Simulation summary

PBEsol run on W (Im-3m, no. 229), substitutional Ni (W site) at the mixed-character 1/2⟨111⟩ dislocation with 71° between line and Burgers vector, dislocation with b = 1/2⟨111⟩ lying along ⟨111⟩ in the (110) slip plane, defect–image distance 8.2 Å along the line finished: distance from Ni to its nearest atom (at the core) = 2.43 Å, Löwdin charge of Ni (at the core) = 0.46 e, distance of its best site from the core's centre = 1.3 Å, excess Voronoi volume of its best site in the clean core = -3.1 %
PBEsol run on Ru (P6₃/mmc, no. 194), nickel on the ruthenium site at the prism-plane a-type edge dislocation, dislocation with 1/3⟨11-20⟩ Burgers vector on the (1-100) slip plane, line sense along [0001], supercell length 8.5 Å per defect along the line finished: distance from Ni to its nearest atom (in the bulk) = 2.62 Å, Löwdin charge of Ni (in the bulk) = 0.43 e